Formula; Symmetry; Case; Theory; Remark; Result
bare TiN(100); -; "reaction [C6H4N3]* + MoO2Cl2 → Cl* + [C6H4N3]MoO2Cl* at a full inhibitor layer of benzotriazole (bound by benzotriazole → C6H4N3* + ½ H2; 5.0 per nm²), less one molecule per cell,, 1.78 nm² cell"; rev-vdW-DF2//r2SCAN+rVV10; not checked against measurements; reaction energy (from the separated reactants to the adsorbed products) 0.19 eV
pristine cobalt (0001) substrate; -; "surface Co atom (bonded to 9 Co, and to F of the adsorbate; level with the adsorbate-free surface's top heavy atom; one of 6 alike) beside reacted ClF3 (split into Cl (on Co) and 3 × F (on Co)), adsorbed at a surface density of 1.19 × 10¹⁴ per cm²"; r2SCAN ΔSCF on r2SCAN+rVV10 geometries; "its lab check passed, but had no case like this; other products may be lower; about the mean of a spin-split line"; "core-level Co 2p3/2 binding-energy shift (relative to the substrate's own line) -0.08 eV; initial-state part of the Co 2p3/2 shift (relative to the substrate's own line) -0.12 eV; final-state (screening) part of the Co 2p3/2 shift (relative to the substrate's own line) 0.04 eV"
pseudomorphic titanium on tantalum (110); -; 2 ML coverage; r2SCAN+rVV10; -; "work function 4.12 eV; shortest distance from the first layer to substrate Ta 2.86 Å; magnitude of the top layer's Hirshfeld spin moment per atom 1.31 μB; top layer's d-band centre relative to the Fermi level 1.34 eV"
GaAs; F-43m; Se on As's site at the coherent twin boundary on (111), a rotation twin, charge +1, relative to its site in the bulk on the polar fault's lower-energy side; PBEsol on rescaled r2SCAN geometries (VASP); "not checked against measurements; uncertain by about 0.005 eV from the potential step across the fault"; "site energy (1.2 Å from the fault's middle towards the cation face, in hexagonal stacking) -0.026 eV; site energy (2.1 Å from the fault's middle towards the anion face, in cubic stacking) -0.007 eV"
single gas-phase pair of neutral Zn and Ru atoms; -; lowest electronic state found, head-on collision, vs. center-of-mass energy; scalar-relativistic MP2; not checked against measurements; "distance of closest approach (at 1000 eV) 0.611 Å; distance of closest approach (at 3000 eV) 0.4387 Å"
amorphous InGaZnO4; -; "In atom (bonded to 5 O; 3.18 Å from the defect) at interstitial H (charge +1; as a hydroxyl; nearest metals Ga at 2.5 Å, Zn at 2.6 Å, Zn at 2.7 Å, In at 2.7 Å and Zn at 3.1 Å)"; LAK on r2SCAN geometries; "such values missed their lab check, which had only other elements; a learned potential made the glass; the sign means little, as η is near 1"; quadrupole coupling C_Q of ¹¹⁵In 255 MHz
RuCp2 adsorbed on Ru(0001), with a quarter layer of O in hcp hollows (2×2); -; undissociated, 0.99 molecules/nm²; RPA@PBEsol//r2SCAN+rVV10; not checked against measurements; adsorption energy (negative if bound) -0.76 eV
zinc blende gallium monophosphide; F4̄3m; F dopant on a P site (F_{P}); DD-RSH-CAM; a further charge may be stable; "highest stable charge 2 e; lowest stable charge 0.00 e"